First-principles data

## ordered Sn$_{0.5}$Ge$_{0.5}$Se$_{2}$ in C2/c, two-dimensional crystal, layer count 2
r2SCAN+D3(BJ) results
electron affinity: 5.6 eV

## CdAt$_{2}$ in R$\bar{3}$m, two-dimensional crystal, layer count 2
r2SCAN+D3(BJ) results
electron affinity: 3.9 eV

## RbBeCl$_{3}$ in Cmc2$_{1}$, (010) slab, thickness t = 20.6 Å
hybrid DFT (HSE06) results
electron affinity: 1.3 eV

## MgCdZnS$_{3}$ in P6$_{3}$mc, (10$\bar{1}$0) slab, thickness t = 3.4 Å
DFT-LDA results
electron affinity: 3.5 eV

## Sn5Ge3O8 in Pmm2, sheet, 1 layer
r2SCAN+rVV10 results
remark: doubtful
electron affinity: 3.4 eV

## K$_{2}$ZrF$_{6}$ in C2/c, (110) slab, thickness t = 11.3 Å
hybrid DFT (HSE06) results
electron affinity: 0.6 eV

## AgGaTe$_{2}$ in R3m, (11$\bar{2}$0) slab, thickness t = 8.9 Å
DFT (PBEsol) results
electron affinity: 4.3 eV

## Cs2PdH2 in Pnnm, (001) surface, 8.1 Å film
DFT-LDA results
electron affinity: 1.7 eV

## SrHOCl in P6$_{3}$mc, (11$\bar{2}$0) slab, thickness t = 6.2 Å
DFT (r2SCAN) results
electron affinity: 1.2 eV

## WMoSe$_{2}$Te$_{2}$ in Cm, two-dimensional crystal, layer count 2
DFT-LDA results
electron affinity: 4.1 eV

## In$_{3}$Al$_{2}$P$_{4}$As in C2, (100) slab, thickness t = 4.5 Å
DFT (PBEsol) results
electron affinity: 4.7 eV

## Cd$_{2}$HgSSe$_{2}$ in P3m1, (11$\bar{2}$0) slab, thickness t = 8.5 Å
DFT-LDA results
electron affinity: 4.6 eV

## SnO$_{2}$ in Pnma, (001) slab, thickness t = 5.6 Å
DFT (PBEsol) results
electron affinity: 6.4 eV
measured: SnO2 (P42/mnm): electron affinity = 4.5 eV

## In$_{2}$ZrCl$_{6}$ in C2/m, (001) slab, thickness t = 5.7 Å
hybrid DFT (HSE06) results
electron affinity: 3.7 eV

## MgSn4ZnO6, neutral Zn-on-Sn antisite (site 2 of 4) in a sheet, 36-atom cell
DFT (PBEsol) results
remark: doubtful
electron affinity: 2.7 eV

## BeCdHgS$_{3}$ in P3m1, (11$\bar{2}$0) slab, thickness t = 7.8 Å
DFT (r2SCAN) results
electron affinity: 4.1 eV